According to DFT-HSE06, Fe2IrRh3Pt3 [Cm] (remark: not the ground state; doubtful) has an excess enthalpy over a mechanical mixture of C2/m Fe2Ir4Pt3 and C2/m Fe2Rh4Pt3 of 3.520 meV per atom. At the DFT-PBEsol level, RhCo4Ga5 [P4/mmm] shows a C33 of 271.6 GPa, a C44 of 112.5 GPa, a maximum spin magnetic moment on a single atom of 0.184 μB, a VRH Poisson's ratio of 0.340, a longitudinal acoustic velocity (polycrystalline average) of 5.572 km s⁻¹ and a transverse wave speed cT in a polycrystalline solid of 2.741 km s⁻¹. According to DFT-r2SCAN, Zn3SeTe2 [Pmm2] has a cell length a of 4.227 Å, a unit cell dimension b of 12.67 Å and a cell parameter along the c axis of 5.947 Å. According to DFT-HSE06, AgAu3Sb [#15] has an average volume per atom of 19.0 Å³ per atom.